Within MACE-MPA-0 (machine-learned potential), AsFeNi2O6 (R3) is found to have a Hill-averaged shear modulus G_H of 90.12 GPa, a Hill-averaged Young's modulus of 236.7 GPa, a C11 of 348.6 GPa, a C12 of 162.7 GPa, a C13 of 139.5 GPa and a C33 of 325.0 GPa. Within PBEsol+D3(BJ), Sn3Si (P-4m2) is found to have an atomic volume of 30 Å3/atom. ordered Na0.4Li0.6F (#139) ((001)-plane biaxial strain: -1.5%) was studied in GGA-PBEsol, where its lattice parameter along the a axis equals 3.058 Å, its c-axis length equals 21.19 Å, its crystal density equals 2.712 g/cm3, its mean distance to the closest neighbouring atom equals 2.006 Å, its min. Na–1NN distance equals 2.163 Å and its longest Na bond length in the first coordination shell equals 2.410 Å. Al2NP (#156) was studied in r²SCAN, where its C44 equals 58.10 GPa. Cu2CaO2 (#15) (at the lattice parameters of Cu2PbO2) was studied in GGA-PBE (remark: doubtful), where its orientationally averaged effective hole mass (harmonic average) equals 1.290 m0. ordered Mg0.5Zn0.5Se (#186) ((0001)-plane biaxial strain: +3.6%) was studied in GGA-PBEsol, where its strain-induced change in total energy equals 17.38 meV/atom and its direction-averaged in-plane stress σ_ip (positive for tension) equals 2.890 GPa. SrPbTi2O6 (#123) (uniaxial strain ε = -3% along [001]) was studied in GGA-PBE (remark: doubtful), where its CBM effective mass equals 0.66 m0. Ge6SeTe5 (#8) ((001)-plane biaxial strain: -2%) was studied in SCAN, where its CBM effective mass equals 0.21 m0. Within GGA-PBE, GeSi2O6 (#5) ((010)-plane biaxial strain: +0.5%) (remark: doubtful) is found to have a longest O bond length in the first coordination shell of 1.770 Å. Within DFT-LDA, ordered CuIn0.5Ga0.5O2 (#10) is found to have an atomic volume of 12 Å3/atom. Within vdW-DF-cx, ScNbSe2Te2 (#187) is found to have a DOS within ~0.2 eV of E_F of 0.992 states/eV per atom. Within GGA-PBE, PtNi3 (#47) (uniaxial strain ε = +0.8% along [010]) is found to have a DOS within ~0.2 eV of E_F of 1.540 states/eV per atom, a spin polarization near the Fermi level of -69.43 % and a maximum spin magnetic moment on a single atom of 0.676 μB.